DFT results

r2SCAN+U gives Ca2Hg2FeO5 (R-3m) a calculated band gap of 1.3 eV. HSE gives La2Se2S (Pnma) a calculated band gap of 1.4 eV. GGA-PBE predicts that GdY3O6 (P-1) has a calculated band gap of 3.6 eV. HSE gives Cs2TeF6 (R3m) a calculated band gap of 5.6 eV.